Calculated properties

Cs3CoO3 (space group Cmcm, No. 63) / r²SCAN+U+rVV10 / mean Bader charge (Cs): 0.82 e / mean Bader charge (Co): 1.30 e / mean Bader charge (O): -1.25 e
YbCo2Ge2 (space group I4/mmm, No. 139) / r2SCAN / mean Bader charge (Yb): 1.46 e / mean Bader charge (Co): -0.25 e / mean Bader charge (Ge): -0.48 e
TiMoSn (space group I4/mmm, No. 139) / r2SCAN / mean Bader charge (Ti): 1.11 e / mean Bader charge (Mo): -0.56 e / mean Bader charge (Sn): -0.55 e
La6PdZn5 (space group Cmmm, No. 65) / r2SCAN / mean Bader charge (La): 1.18 e / mean Bader charge (Pd): -1.62 e / mean Bader charge (Zn): -1.09 e